DFT results

monoclinic ZrO2, substitutional gold on the zirconium site (Au_Zr), charge 0, spin 1/2, about C1 symmetry, nucleus: Zr with 7 O at 2.06 to 2.25 Å, 4.77 Å from the atom with the most spin by HSE06 hybrid DFT (remark: this charge is never the stable one; the isotropic part is numerically unsure by about 3 MHz; the isotropic part lacks core polarization) => ⁹¹Zr isotropic hyperfine coupling constant -2.64 MHz